Calculations on a neutral Hf vacancy in La2Hf3O9 (I23) (28-atom cell) with sX-LDA (remark: doubtful) yield a computed largest E$_{g}$ near the Fermi energy of 1.560 eV. With PBEsol+DMFT, we obtain for Os$_{2}$Mn$_{8}$SiGe (C2/m, #12) a largest persistent d-electron local moment in the paramagnet of 3.127 μ_B and a largest instantaneous d-shell magnetic moment of 3.398 μ_B. Calculations on an Ir$_{2}$Mo(100) slab (Pnma, #62) (film 4.8 angstroms in thickness) with DFT-PBEsol yield a work function of 5.01 eV. With HISS, we obtain for an ultrathin sheet of Ga$_{2}$Mg$_{2}$S$_{2}$Se$_{3}$ (P-3m1, #164) (1-layer) a computed smallest direct gap of 2.258 eV and a harmonic average of the effective mass of holes over crystal directions of 0.374 mₑ. With rev-vdW-DF2, we obtain for an Ag$_{Bi}$ center in Bi$_{2}$Si$_{3}$O$_{9}$ (P6$_{3}$/m, #176) (1 of 4 replaced) a net μ$_{spin}$ per cell of 1.999 μ_B and a maximum local spin moment of 0.639 μ_B. Calculations on an Ag$_{4}$Au$_{5}$Pt(101) slab (P4/mmm, #123) (film 11.3 angstroms in thickness) with DFT-PBEsol yield a work function of 4.78 eV. Calculations on a CaBe2Ge2-type Co$_{2}$ThP$_{2}$(100) slab (film 6.0 angstroms in thickness) with hybrid DFT (HSE06) (remark: doubtful) yield a work function of 3.84 eV. With HISS+SOC, we obtain for a (110) film of TaOsSb (about 13 Å thick (on the ordered crystal's own axes)) a computed smallest direct gap of 0.585 eV. With DFT (r2SCAN), we obtain for Ba2LaRh (P4/nmm) a cell volume per atom of 43.3 Å³/atom. With hybrid DFT (HSE06), we obtain for Ba2SrCaTe4 (P2/m) a formation enthalpy of -1.95 eV atom⁻¹. Calculations on Cs2CuMnI2Cl4 (Fmmm) with r2SCAN+rVV10 yield a cell volume per atom of 30.4 Å³/atom. With HSE06+D3(BJ), we obtain for a V$_{Te}^{0}$ center (site 2 of 2) in Te$_{3}$Se$_{4}$ (C2/m, #12) (periodic cell with 35 atoms) a computed largest E$_{g}$ near the Fermi energy of 0.306 eV.